| compound | space group | case | functional | result |
|---|---|---|---|---|
| Na2ThBr6 | P-31m, No. 162 | - | BEEF-vdW | shear modulus (Hill average) 5.14 GPa; Young's modulus (Hill average) 13.20 GPa; elastic constant C11 25.49 GPa; elastic constant C12 7.75 GPa; elastic constant C13 4.23 GPa |
| Ti2NiSi | P4/mmm | on the lattice of V2NiSi | DFT-HSE06 | density of states within about 0.2 eV of the Fermi level 0.314 states/eV per atom; spin polarisation near the Fermi level 27.73 %; largest spin moment on one atom 0.828 μB |
| MgLu3N | Pm-3m | - | OFR2 | volume 20.7 Å³/atom |
| Hf6Nb2MoIn3 | Cmmm, No. 65 | - | DFT-PBEsol | bulk modulus 123 GPa |